DFT results

Calculations on chalcopyrite beryllium silicon nitride (+0.8% [001] uniaxial strain) with PBEsol (remark: doubtful) yield a conduction-band effective mass of 0.38 m_e. With PBE, we obtain for Mn3Ni9Ga4 (P4/mmm) (+0.8% biaxial strain in the (001) plane) a relative change in the (001) interplanar spacing of -1.178 %. With PBE, we obtain for ordered Ta$_{0.75}$Nb$_{0.25}$NO (Cm, No. 8) (-2% (100) biaxial strain) (remark: doubtful) a conduction-band effective mass of 0.87 m_e. With PBE, we obtain for ordered Sn$_{0.25}$Si$_{0.25}$Ge$_{0.5}$ (P-4m2, No. 115) (-2% [100] uniaxial strain) a V/N of 25.6 Å^3/atom.